Q: What does HSE06 hybrid DFT give for Al on Hf's site next to Ti on Hf's site in monoclinic HfO2 (P21/c) (charge 0, spin 1/2, about C1 symmetry, nucleus: Hf with 7 O at 2.02 to 2.26 Å, 2.26 Å from the atom with the most spin) (remark: a lower, rearranged state exists; the isotropic part lacks core polarization)?
A: The ¹⁷⁷Hf principal hyperfine coupling constant (smallest in magnitude) is -15.7 MHz, the principal component of A(¹⁷⁷Hf) with the second-largest magnitude is -16.2 MHz and the ¹⁷⁷Hf principal hyperfine coupling constant (largest in magnitude) is -18.5 MHz.